First-principles data

| crystal | functional | remark | log10(k∞,max/s⁻¹) at 200 °C | log10(k∞,max/s⁻¹) at 300 °C | log10(k∞,max/s⁻¹) at 400 °C |
|---|---|---|---|---|---|
| gas-phase reaction TiCl3I → TiCl3 + I | a collision-limit estimate on ωB97M(2)//PBE0-D3(BJ) | not checked against measurements | -9.8 | -5.2 | -2.0 |